According to r2SCAN+rVV10, sodium ditellurite [C2/c] has a density of 4.78 g cm⁻³, an energy above the convex hull of competing phases of -1 meV per atom and an atomisation energy per atom of 3.88 eV per atom. When Na2Te2O5 (amorphous) is measured, the density is 4.2 g/cm³.
According to r²SCAN, Ag₇O₈ [Pm3̄] has a density of 7.31 g cm⁻³, an atomisation energy per atom of 2.93 eV per atom and a DOS at the Fermi level of 0.49 per eV per atom.
At the r²SCAN level, SiTaV [P4/nmm] shows a density of 9.92 g cm⁻³, an energy above the convex hull of competing phases of -24 meV per atom, an atomisation energy per atom of 6.40 eV per atom and a DOS at the Fermi level of 0.50 per eV per atom.
At the r2SCAN+rVV10 level, K₄PdSe₅ [Pmma] shows a density of 3.97 g cm⁻³, an energy above the convex hull of competing phases of 31 meV per atom and an atomisation energy per atom of 3.14 eV per atom.
According to r2SCAN+rVV10, KTeTi [P4/nmm] has a density of 3.51 g cm⁻³, an energy above the convex hull of competing phases of 207 meV per atom and an atomisation energy per atom of 3.47 eV per atom.
According to GGA-PBE, Na5LiO3 [Amm2] has a density of 2.48 g cm⁻³, an energy above the convex hull of competing phases of 86 meV per atom and an atomisation energy per atom of 3.04 eV per atom.
At the r²SCAN level, SrCaCu [P21/m] shows a density of 3.13 g cm⁻³, an atomisation energy per atom of 2.53 eV per atom and a DOS at the Fermi level of 0.65 per eV per atom.
At the r²SCAN level, Al₂Hf₄Ni [Cmmm] shows a density of 10.87 g cm⁻³, an energy above the convex hull of competing phases of 91 meV per atom, an atomisation energy per atom of 5.69 eV per atom and a DOS at the Fermi level of 0.94 per eV per atom.
According to r²SCAN, GeNiY [Pnma] has a density of 6.91 g cm⁻³, an energy above the convex hull of competing phases of -35 meV per atom, an atomisation energy per atom of 5.05 eV per atom and a DOS at the Fermi level of 0.54 per eV per atom.
At the r²SCAN level, BaO₄V₂ [P2₁/m] shows a density of 5.27 g cm⁻³, an energy above the convex hull of competing phases of 50 meV per atom and an atomisation energy per atom of 6.02 eV per atom.
At the r²SCAN level, CsBiF6 [R-3] shows a density of 5.06 g cm⁻³ and an atomisation energy per atom of 3.44 eV per atom.
According to GGA-PBEsol, Mg₃OsSm₂ [P4/mmm] has a density of 6.49 g cm⁻³ and a DOS at the Fermi level of 0.49 per eV per atom.
At the r²SCAN level, Ag₂AsCuS₄ [Pmn2₁] shows a density of 4.79 g cm⁻³, an energy above the convex hull of competing phases of 26 meV per atom and an atomisation energy per atom of 3.21 eV per atom.
At the r2SCAN+rVV10 level, PtRh2Te4 [R-3m] shows a density of 9.33 g cm⁻³, an atomisation energy per atom of 4.26 eV per atom and a DOS at the Fermi level of 0.479 per eV per atom.
At the r²SCAN level, ferroelectric perovskite cadmium titanate [Pna2₁] shows a density of 6.27 g cm⁻³, an energy above the convex hull of competing phases of 26 meV per atom and an atomisation energy per atom of 5.38 eV per atom. When CdTiO3 (orthorhombic, Pnma) is measured, the density is 6.5 g/cm³ (298 K).
According to GGA-PBE, CrCsF₆Mn [F4̄3m] has a density of 4.12 g cm⁻³, an energy above the convex hull of competing phases of 103 meV per atom and an atomisation energy per atom of 4.30 eV per atom. In experiments on CrCsF6Mn (cubic, Fd-3m), the density is 4.08 g/cm³ (pycnometry).